| crystal | symmetry | theory | mean atomic volume [Å³/atom] |
|---|---|---|---|
| Sc8AgGa2 | C2/m | PET-OMAD-S (machine-learned potential) | 21 |